Calculated properties

We ran DFT-PBEsol on gallium oxide (Ga2O3) [C2/m] and found that its cell volume per atom is 11.0 Å^3/atom.
When ReAlSi [I4mm] is calculated with SevenNet-0 (machine-learned potential), the cell volume per atom is 13.9 Å^3/atom.
We ran DFT-PBEsol on Al2NP [Pmc21] and found that its cell volume per atom is 14.7 Å^3/atom.
We ran vdW-DF3-opt2 on BaGeF [R-3m] and found that its cell volume per atom is 23.9 Å^3/atom.
When BaSr2La3N3O3 [Cm] is calculated with DFT-r2SCAN, the cell volume per atom is 18.8 Å^3/atom.
When B2 iron monosilicide (+2% equibiaxial strain in (110)) is calculated with DFT-r2SCAN, the cell volume per atom is 10.4 Å^3/atom.
When CdZn2S3 [Cc] is calculated with Stillinger-Weber (force field), the cell volume per atom is 21.4 Å^3/atom.
We ran PET-MAD-S 1.6 (machine-learned potential) on ZnHg3Se4 [Amm2] and found that its cell volume per atom is 27.9 Å^3/atom.
When HfSe [P4/nmm] is calculated with r2SCAN+D3(BJ), the cell volume per atom is 19.5 Å^3/atom.
We ran DFT-HSE06 on AgTeO3 [P21/m] and found that its cell volume per atom is 14.0 Å^3/atom.
We ran DFT-PBEsol on BaAcO2Br [I4mm] and found that its cell volume per atom is 24.5 Å^3/atom.
We ran PET-OMat-S+D3(BJ) (machine-learned potential) on Li2TeIBr5 [Cm] and found that its cell volume per atom is 28.5 Å^3/atom.